Simulation summary

DFT-r2SCAN predicts that an O atom (bonded to 2 Ga and 1 Zn; 2.76 Å from the defect) at interstitial H (charge -1; as a hydroxyl; nearest metals Ga at 2.3 Å, Ga at 2.4 Å, Ga at 3.0 Å, Ga at 3.0 Å and Ga at 3.1 Å) in a-InGaZnO₄ (low density, 5.53 g/cc) (remark: such values missed their lab check; a learned potential made the glass; metals trap two of the electrons, and in HSE06 such forms are almost never as stable as charge +1; includes a lasting rearrangement of the glass) has a ¹⁷O NMR quadrupolar coupling parameter C_Q of 5.46 MHz and an EFG asymmetry parameter η of 0.65.